Simulation summary

[RPBE//rev-vdW-DF2] cyclo-CCCH₂CHCCHCH₂CH adsorbed on Pt(111) (remark: the same calculation in rev-vdW-DF2 missed its lab check): reaction energy of formation from gaseous CH₄ and gaseous H₂ = 11.01 eV
[r2SCAN+rVV10//rev-vdW-DF2] NH2NH adsorbed on Ru(10-15) precovered with 0.6 cymene per nm², 1.69 nm² cell, cymene: p-cymene (remark: the same calculation in rev-vdW-DF2 missed its lab check on clean surfaces; the search may have missed a lower arrangement of the layer): reaction energy of formation from gaseous NH₃ and gaseous H₂ = 0.27 eV
[RPBE//rev-vdW-DF2] CH₃C(O)CHC(CH₂)O on the Si-terminated PtSi(011) surface (axes b < a < c) with a precoverage of 15.8 Si per nm², 1.58 nm² surface supercell (remark: the same calculation in rev-vdW-DF2 missed its lab check on clean surfaces; the surface itself rearranges; the layer rearranges into a higher form than its reference, and a lower one may exist; the search may have missed a lower arrangement of the layer): formation energy (gas-phase references: CH₄, H₂O, H₂) = 5.81 eV, adsorption energy relative to that on the clean surface (positive = destabilized) = 0.25 eV
[optB88-vdW//rev-vdW-DF2] CHCCH(CH)O adsorbed on Ir(100) (remark: the same calculation in rev-vdW-DF2 missed its lab check): formation energy (gas-phase references: CH₄, H₂O, H₂) = 4.02 eV
[HSE06] O interstitial near the amorphous ZrO₂/amorphous Al₂O₃ interface, 4.9 Å past interface 1 into the amorphous Al₂O₃, for q = +2 bound to 2 Al + 1 O, for q = -2 bound to 4 Al, EF at the a-ZrO₂ valence-band edge, reference O₂ molecules (remark: one site in one model; not checked against measurements): ΔHf (q = +1) = -0.04 eV, ΔHf (q = 0) = 1.01 eV
[HSE06 (relaxed in HSE06)] interstitial fluorine in amorphous indium gallium zinc oxide (In:Ga:Zn = 1:4:1), site where it relaxes to a fluoride ion in the -1 charge state, F coordinated to two Ga (1.94, 2.19 Å) and one In (2.22 Å), Fermi level at the CBM, referenced to ½F₂ (remark: a learned potential made the glass; not checked against measurements; one site in one model; includes a lasting rearrangement of the glass): charged-state formation energy (q = -1) = -3.13 eV
[HSE06] C interstitial near the amorphous Al₂O₃/amorphous InGaZn₄O₇ interface, 3.5 Å into the amorphous InGaZn4O7 from interface 2, bonded to 3 O at charge +4, bonded to 1 In + 2 O at charge +2, Fermi level at the VBM of amorphous InGaZn4O7, against graphite (remark: one site in one model; includes a wider rearrangement of the stack; not checked against measurements): ΔHf (q = +3) = -3.41 eV, ΔHf (q = +2) = -2.74 eV
[HISS] interstitial O in amorphous In-Ga-Zn oxide (In:Ga:Zn = 1:2:1), at a site where it rests at charge 0 as a peroxide ion, with O bonded to In at 2.11 Å, In at 2.21 Å, and O bonded to Zn at 2.03 Å, Zn at 2.21 Å, In at 2.25 Å, Fermi level at the conduction band minimum, against ½O2 (remark: a learned potential made the glass; not checked against measurements, and a related check on crystals missed; a single hole may be bound too weakly; one site in one model): charged-state formation energy (q = -1) = 0.09 eV
[r2SCAN+rVV10//rev-vdW-DF2] atomic H adsorbed on Al-terminated θ-CuAl2(001) precovered with 10.9 H per nm², 1.83 nm² cell (remark: the same calculation in rev-vdW-DF2 missed its lab check on clean surfaces): formation energy relative to H₂(g) = 0.22 eV
[r2SCAN+rVV10//rev-vdW-DF2] SiHI₂ adsorbed on the mixed cobalt/silicon-terminated (100) face of CoSi already covered with 8.5 chlorine atoms per square nanometer, 1.17 nm² surface supercell (remark: the same calculation in rev-vdW-DF2 missed its lab check on clean surfaces; the surface itself rearranges; the layer rearranges into a higher form than its reference, and a lower one may exist; the slab's lower magnetic state isn't used): formation energy (gas-phase references: HI, SiH₄, H₂) = -0.51 eV, adsorption energy relative to that on the clean surface (positive = destabilized) = 3.62 eV
[optB88-vdW//rev-vdW-DF2] Mo(CH₂CHCHCH₂) on Mo(110) with 8.0 preadsorbed O atoms per nm², 1.12 nm² surface supercell (remark: the same calculation in rev-vdW-DF2 missed its lab check on clean surfaces): reaction energy of formation from solid molybdenum, gaseous CH₄ and gaseous H₂ = 4.35 eV
[HISS] H interstitial near the polar-face interfaces of SiO₂ on 4H-SiC, model 3, 3.1 Å into the amorphous SiO2 from interface 1, the Si face, (0001), of 4H-SiC against SiO2, bonded to 1 O at charge +1, bonded to 1 Si at charge -1, Fermi level at the VBM of 4H-SiC, against H2 molecules (remark: one site in one model; its depth differs with its charge; not checked against measurements): ΔHf (q = +1) = -0.87 eV
[r2SCAN] N_O in amorphous Ga-Zn oxide (Ga:Zn = 2:1), at an O site with original bond lengths of 1.82 and 1.95 Å (Ga–O) and 1.98 Å (Zn–O), EF at the CBM, relative to ½N₂ and ½O₂ (remark: a learned potential made the glass; not checked against measurements, and a related check on crystals missed; one site in one model): charged-state formation energy (q = +1) = 5.07 eV, charged-state formation energy (q = -1) = 3.85 eV
[rev-vdW-DF2] CH₃CH₂CH₂CH₂ bound to the Si-terminated (210) face of HfSi (unit cell with b < c < a) (remark: this method missed its lab check): reaction energy of formation from gaseous CH₄ and gaseous H₂ = 2.16 eV
[r2SCAN+rVV10//rev-vdW-DF2] CH3C(CH)CH3 adsorbed on Si-terminated Mo5Si3(110) (remark: the same calculation in rev-vdW-DF2 missed its lab check): reaction energy of formation from gaseous CH₄ and gaseous H₂ = 2.98 eV
[rev-vdW-DF2] SiBr₂CH₃(ads) on the mixed Sc–Si termination of ScSi(010) (unit cell edges c < a < b) (remark: this method missed its lab check; some starts fell apart, so it may be short-lived): reaction energy of formation from gaseous CH₄, SiH₄, HBr and H₂ = -3.25 eV
[HSE06] silicon monovacancy near the interface of Si₄O₅N₂ with the (001) face of silicon, 1.0 Å into the Si from interface 1, at a site bonded to 1 O + 3 Si, Fermi level at the VBM of Si, against Si (remark: one site in one model; its rebonding leaves an atom further out short of a bond; not checked against measurements): ΔHf (q = +2) = 2.88 eV
[optB88-vdW//rev-vdW-DF2] HCO adsorbed on the mixed aluminum/cobalt-terminated (110) face of CoAl already covered with 3.3 Al(CH₃) species per square nanometer, 0.91 nm² surface supercell (remark: the same calculation in rev-vdW-DF2 missed its lab check on clean surfaces): formation energy (gas-phase references: CH₄, H₂O, H₂) = 0.81 eV, adsorption energy relative to that on the clean surface (positive = destabilized) = -0.02 eV
[RPBE//rev-vdW-DF2] ScCp adsorbed on Al/Sc-terminated Al3Sc(111) precovered with 6.9 Sc per nm², 1.16 nm² cell (remark: the same calculation in rev-vdW-DF2 missed its lab check on clean surfaces): reaction energy of formation from solid scandium, gaseous CH₄ and gaseous H₂ = 4.24 eV, adsorption energy relative to that on the clean surface (positive = destabilized) = -0.44 eV
[HSE06] interstitial Si near the interface of HfO2/SiO2 on Si(001), 2.6 Å into the amorphous SiO2 from interface 1, the upper (001) face of Si against SiO2, bonded to 2 O at charge +2, bonded to 1 O + 2 Si at charge -2, Fermi level at the VBM of Si, against Si (remark: one site in one model; not checked against measurements): ΔHf (q = +1) = 2.56 eV
[RPBE//rev-vdW-DF2] Al(CH₃)₃F* on Al/Ru-terminated RuAl(110) (remark: the same calculation in rev-vdW-DF2 missed its lab check; a bond is so stretched that an adsorbate may be little more than its pieces; some starts fell apart, so it may be short-lived): formation energy ΔEf with respect to solid aluminum and gaseous CH₄, HF and H₂ = 1.01 eV
[rev-vdW-DF2] CCCHCHO adsorbed on the Rh (100) facet (remark: this method missed its lab check): formation energy (gas-phase references: CH₄, H₂O, H₂) = 4.27 eV
[HSE06] O interstitial near the amorphous La₂O₃/amorphous SiO₂ interface, d = 1.8 Å from interface 1 into the a-La₂O₃, q = +2: bonded to 4 La, q = -2: bonded to 4 La, Fermi level at the valence-band maximum of amorphous La₂O₃, relative to O₂ molecules (remark: one site in one model; the defect moves or rebonds away from this site; not converged with the cell's size; its depth differs with its charge; not checked against measurements): ΔHf (q = +2) = -3.07 eV
[RPBE//rev-vdW-DF2] CHC(C)N* on Co/Si-terminated CoSi₂(110) (remark: the same calculation in rev-vdW-DF2 missed its lab check): formation energy (gas-phase references: CH₄, NH₃, H₂) = 5.42 eV